We ran DFT-PBE on ScFe₂Co₂B₄ (No. 105) and found that its formation energy from the elements is -0.5 eV atom⁻¹.
When Ba₂LuBeO₃(BO₃) (No. 160) is calculated with DFT (r2SCAN), the calculated band-gap energy is 4.8 eV.
We ran DFT (r2SCAN) on Li₃GdRh₅B (No. 10) and found that its average volume per atom is 14 Å3/atom.
When Y₃HgGa₅ (No. 189) (treated as non-magnetic) is calculated with DFT (r2SCAN), the average volume per atom is 22 Å3/atom.